SrCuTeO6 [P312], neutral O interstitial, 27-atom cell by PBEsol+DMFT → largest lasting moment of a d shell in the paramagnet 0.825 μB, largest instantaneous moment of a d shell 1.089 μB
L12 MnNi3 [Pm-3m] by PBEsol+DMFT → largest lasting moment of a d shell in the paramagnet 3.448 μB, largest instantaneous moment of a d shell 3.627 μB
Co5 Ni3 Ru2 [P3m1], Fe substituting for Co (next to 9 Co and 3 Ru), Fe doping level: 6.67% by PBEsol+DMFT → largest lasting moment of a d shell in the paramagnet 1.046 μB, largest instantaneous moment of a d shell 2.095 μB
La2 O6 Pd1 Zn1 [R-3] by PBEsol+DMFT → largest lasting moment of a d shell in the paramagnet 0.000 μB, largest instantaneous moment of a d shell 1.104 μB
Ca2 Nb3 O8 [C2/m], Sb substituting for Nb (site 2 of 2), 1-in-6 replacement by PBEsol+DMFT → largest lasting moment of a d shell in the paramagnet 0.335 μB, largest instantaneous moment of a d shell 1.494 μB
inverse perovskite Ti3InN, Si substituting for Ti, 1-in-24 replacement by PBEsol+DMFT → largest lasting moment of a d shell in the paramagnet 0.434 μB, largest instantaneous moment of a d shell 1.634 μB
Co1 Cu1 Ni1 Si1 [F-43m] by PBEsol+DMFT → largest lasting moment of a d shell in the paramagnet 0.274 μB, largest instantaneous moment of a d shell 1.378 μB
Al1 Ni1 Rh1 Y2, film, in (100) orientation,, ~8 Å thick, indexed on the ordered crystal's axes, outermost Al replaced by In by PBEsol+DMFT → largest lasting moment of a d shell in the paramagnet 0.064 μB, largest instantaneous moment of a d shell 1.178 μB, mass enhancement of the quasiparticles 1.074
O2 Pd1 Rh1 [R-3m] by PBEsol+DMFT → largest lasting moment of a d shell in the paramagnet 0.108 μB, largest instantaneous moment of a d shell 1.032 μB, mass enhancement of the quasiparticles 1.288
P2 Ru2 Sc1 [I4/mmm] by PBEsol+DMFT → largest lasting moment of a d shell in the paramagnet 0.046 μB, largest instantaneous moment of a d shell 1.427 μB
CoBiAsO5 [P-1], Sb substituting for Bi, 1 in 4 by PBEsol+DMFT → largest lasting moment of a d shell in the paramagnet 2.878 μB, largest instantaneous moment of a d shell 2.901 μB
Cu2 Mn1 Pt1 [P4/mmm], neutral Pt vacancy, 32-atom host supercell by PBEsol+DMFT → largest lasting moment of a d shell in the paramagnet 3.868 μB, largest instantaneous moment of a d shell 3.962 μB
Cl6 Mo1 Na3 [P-31c] by PBEsol+DMFT → largest lasting moment of a d shell in the paramagnet 2.845 μB, largest instantaneous moment of a d shell 3.025 μB
C3 Hf2 V2 [C2/m], (001) facet, 10.0 Å slab by PBEsol+DMFT → largest lasting moment of a d shell in the paramagnet 0.505 μB, largest instantaneous moment of a d shell 1.842 μB, mass enhancement of the quasiparticles 1.290
CaMnRuGe2 [I-4m2], (100) surface, 6.0 Å film by PBEsol+DMFT → largest lasting moment of a d shell in the paramagnet 3.404 μB, largest instantaneous moment of a d shell 3.561 μB
InVO4-V, Ge substituting for In, 1-in-4 replacement by PBEsol+DMFT → largest lasting moment of a d shell in the paramagnet 1.021 μB, largest instantaneous moment of a d shell 1.595 μB
Hf6VSb2 [P31m], neutral V-on-Sb antisite, 27-atom cell by PBEsol+DMFT → largest lasting moment of a d shell in the paramagnet 0.566 μB, largest instantaneous moment of a d shell 2.023 μB
Cr1 Pd1 Pt2 [P4/mmm], Mn substituting for Cr, 1-in-8 replacement by PBEsol+DMFT → largest lasting moment of a d shell in the paramagnet 3.988 μB, largest instantaneous moment of a d shell 4.086 μB
Cd1 F6 Ni1 Rb2 [Fm-3m], In substituting for Ni, 1-in-4 replacement by PBEsol+DMFT (remark: not the ground state) → largest lasting moment of a d shell in the paramagnet 1.945 μB, largest instantaneous moment of a d shell 1.960 μB
Ag2 K2 Se4 Ti1 [C222], Sr substituting for K, 1-in-8 replacement by PBEsol+DMFT → largest lasting moment of a d shell in the paramagnet 0.470 μB, largest instantaneous moment of a d shell 1.522 μB
Ca2 Co1 Ni3 P4 [P-4m2], neutral Ca-on-Co antisite, 40-atom host supercell by PBEsol+DMFT → largest lasting moment of a d shell in the paramagnet 0.416 μB, largest instantaneous moment of a d shell 1.446 μB
RbIrTe2 [R-3m], Co substituting for Ir, 1 in 7 by PBEsol+DMFT → largest lasting moment of a d shell in the paramagnet 0.043 μB, largest instantaneous moment of a d shell 1.311 μB
Mn3PtNi4 [C2/m] by PBEsol+DMFT → largest lasting moment of a d shell in the paramagnet 3.511 μB, largest instantaneous moment of a d shell 3.675 μB
Ti6Co5Cu [Immm] by PBEsol+DMFT → largest lasting moment of a d shell in the paramagnet 0.455 μB, largest instantaneous moment of a d shell 1.637 μB, mass enhancement of the quasiparticles 1.520
Sc2MnTiO6 [R3], Ag substituting for Mn, 1 in 4 by PBEsol+DMFT → largest lasting moment of a d shell in the paramagnet 4.754 μB, largest instantaneous moment of a d shell 4.780 μB
Nb1 Pt1 S4 [P-3m1], Br substituting for S (next to 3 Nb), 1-in-16 replacement by PBEsol+DMFT → largest lasting moment of a d shell in the paramagnet 0.316 μB, largest instantaneous moment of a d shell 1.687 μB
LaNiO3 [Imma], neutral La vacancy, 40-atom cell by PBEsol+DMFT → largest lasting moment of a d shell in the paramagnet 0.391 μB, largest instantaneous moment of a d shell 1.299 μB
Mo1 Se8 V2 W1 [Cm] by PBEsol+DMFT → largest lasting moment of a d shell in the paramagnet 0.404 μB, largest instantaneous moment of a d shell 1.834 μB, mass enhancement of the quasiparticles 1.349
Au1 La2 Mn1 N1 [P4/mmm], neutral La vacancy, 30-atom host supercell by PBEsol+DMFT → largest lasting moment of a d shell in the paramagnet 3.721 μB, largest instantaneous moment of a d shell 3.858 μB
Fe2 In1 Nb1 [Fm-3m] by PBEsol+DMFT → largest lasting moment of a d shell in the paramagnet 0.279 μB, largest instantaneous moment of a d shell 1.783 μB, mass enhancement of the quasiparticles 1.685
Co4 Pt5 Zn1 [P4/mmm], Fe substituting for Pt (site 1 of 3), Fe doping level: 20% by PBEsol+DMFT → largest lasting moment of a d shell in the paramagnet 2.268 μB, largest instantaneous moment of a d shell 2.598 μB
HfVS4 [P-3m1], neutral Hf-on-V antisite, 36-atom cell by PBEsol+DMFT → largest lasting moment of a d shell in the paramagnet 1.010 μB, largest instantaneous moment of a d shell 1.943 μB